Crystal; System; Functional; Remark; A_iso(⁸⁹Y) [MHz]; ⁸⁹Y uniaxial hyperfine constant (A∥ − a_iso)/2 [MHz]
cubic Y2O3; Al-on-Y substitution complexed with an Al-on-Y substitution (Al_Y–Al_Y), charge -1, spin 1/2, on the Y site with 6 O at a mean 2.28 Å and the Y site with 6 O at a mean 2.28 Å, about C1 symmetry, nucleus: Y with 6 O at 2.21 to 2.41 Å, with the most spin; HSE06 hybrid DFT; "hardly checked against measurements for such a metal; the orbital term is left out, and may be large; the isotropic part lacks core polarization"; -48.1; -4.11